Calculations on the (001) surface of Ni2SnAs (space group Pmmn) (19.5 Å film) with DFT-HSE06 yield an average DOS within approximately ±0.2 eV of the Fermi level of 0.379 states/eV per atom. With DFT (LDA), we obtain for TaWGe$_2$Si$_2$ (space group P4/mmm, tetragonal) an average DOS within approximately ±0.2 eV of the Fermi level of 0.253 states/eV per atom.